Calculated properties

crystal; system; method; remark; result
amorphous 2:1:3 indium-gallium-zinc oxide; "Zn atom (neighbours O at 1.93, 1.96, 2.00 and 2.01 Å; nearest metal Zn at 2.77 Å; 2.16 Å from the defect) at an O vacancy (charge +2; the missing O was bonded to 2 Ga and 2 Zn; nearest metals Ga at 2.1 Å, Zn at 2.2 Å, Zn at 2.4 Å, Ga at 2.4 Å and Zn at 3.2 Å)"; LAK on r²SCAN geometries; "such values missed their lab check; a learned potential made the glass"; "QCC C_Q for Zn-67 24.0 MHz; EFG asymmetry parameter η 0.28"
the gas-phase dissociative electron attachment e⁻ + W(CO)3(N2) → W(CO)3⁻ + N2; -; CCSD(T)//ωB97X-D3(BJ); not checked against measurements; thermodynamic threshold energy at 0 K -0.95 eV
amorphous 1:4:1 indium-gallium-zinc oxide; O atom (bonded to 1 In, 1 Ga and 1 Zn at 1.84 to 2.07 Å), defect-free, melt-quenched sample 6; r²SCAN; "such values missed their lab check; a learned potential made the glass; the sign means little, as η is near 1"; "¹⁷O quadrupole coupling C_Q (eQV_zz/h) 5.65 MHz; EFG asymmetry parameter η 0.94"
clean Cu(111); "C atom (bonded to H, 2 C and In; one of 3 alike) of intact adsorbed InCp, coverage = 1.14/nm2"; r²SCAN on r²SCAN+rVV10 geometries; -; "ground-state q_Bader(C) -0.21 e; initial-state C 1s CLS range over like atoms (max − min) 0.18 eV"
adsorbed Pt monomer at a type-B step (triangular microfacet) on Pd(111); -; transition-state theory on r²SCAN+rVV10 with PBEsol's prefactor; "this method missed its lab check on barriers; the adatom is metastable, as it's lower once it enters or rearranges the surface; the slab's magnetism may be an artefact"; "adatom jump rate per path on the terrace at 25 °C 2.3e+09 s⁻¹; adatom jump rate per path on the terrace at 100 °C 8.6e+09 s⁻¹; adatom jump rate per path on the terrace at 250 °C 3.9e+10 s⁻¹"
H-covered Al0.5Ga0.5N(0001); reaction H* + H* → H2(g) (recombinative desorption) at two neighbouring top atoms (Ga-H and Ga-H), H on three top atoms in four, 1.02 nm² cell; transition-state theory on rev-vdW-DF2//r²SCAN+rVV10; "r2SCAN+rVV10 missed its lab check on barriers; one random arrangement of the alloy"; "common logarithm of the barrier-crossing rate coefficient in s⁻¹ at 700 °C 2.2; common logarithm of the barrier-crossing rate coefficient in s⁻¹ at 900 °C 4.4; common logarithm of the barrier-crossing rate coefficient in s⁻¹ at 1100 °C 5.9"
Si–Ge scission in SiGe by F⁻(aq) with NH4⁺(aq) (cluster model: SiH2(GeH3)-GeH3); associative route in 1 M pre-associated etchant with 3 extra explicit solvent waters; LC-ωPBE-D3(BJ)/SMD//B3LYP-D4; "this method missed its lab check; ωB97M-V's barriers for Ge and SiGe are far above those from measured etch rates"; "Gibbs energy of activation at 25 °C taken as the largest increase from the reactants or any preceding minimum 101.7 kJ mol⁻¹; common logarithm of the transition-state theory (TST) rate per bond per second with 1 molar pre-associated etchant at 25 °C -5.0"
4H-SiC; complex formed by Ti on the Si site and F on the C site (TiSi–FC), 4H polytype, charge 0, spin 1/2, on the hexagonal site of Si and the quasi-cubic site of C, about Cs symmetry, nucleus: Si with 4 C at 1.88 to 1.90 Å, 5.21 Å from the atom with the most spin, mean of 2 alike; r²SCAN on HSE06 geometries; the isotropic part lacks core polarization; "²⁹Si Fermi contact term -21.6 MHz; A_dip(²⁹Si) (A∥ = A_iso + 2A_dip) -1.64 MHz"